- 4H-silicon carbide, nearest-neighbor $\mathrm{Mg_{Si}}$–$\mathrm{H_{i}}$ pair, 4H polytype, charge -1, Cs symmetry, local vibrational mode: the 2nd highest of 3, a bend or wag of H across its bond to C: r2SCAN ¹²C→¹³C isotope shift of the harmonic frequency for one C atom 1.09 Å from the defect's H -5.3 cm⁻¹
- wurtzite gallium nitride in No. 186, nearest-neighbor $\mathrm{Ca_{Ga}}$–$\mathrm{P_{N}}$ pair, charge +1, C1 symmetry, local vibrational mode: the highest of 3, in a phonon gap: r2SCAN (remark: its lab check passed, but had no case like this) Δω$_{harm}$ (¹⁴N → ¹⁵N at an N site 1.82 Å from the defect P) -3.7 cm⁻¹